Simulation summary

α-quartz SiO₂(0001) surface with 9.7 geminal OH groups per nm², etch step (*O)2SiCl2 + HCl(g) + H2O(g) → (*O)SiCl3 + *OH + H2O(g) (HCl breaking the Si-O back bond, with H2O as the proton's relay), 1.44 nm² cell by r²SCAN+rVV10 (remark: not checked against measurements; a proton is already shared or passed in the adsorbed state) -> co-adsorption energy of both molecules before reaction (negative if bound) -1.05 eV